First-principles data

formula & space group & case & theory & remark & typical nearest-neighbour O–O separation [Å] & typical d$_{NN}$(O→Al) [Å] & typical d$_{NN}$(O→Co) [Å] & typical nearest-neighbour Al–Al separation [Å] & typical d$_{NN}$(Al→Co) [Å] & typical nearest-neighbour Co–Co separation [Å] \\
\hline
CoAl (cobalt aluminide) & #221 & O atoms randomly occupying interstitial sites, 2.8 defects per 100 lattice sites & GGA-PBEsol & the interstitials may not be on their most stable site & 4.19 & 1.87 & 1.83 & 2.80 & 2.43 & 2.81 \\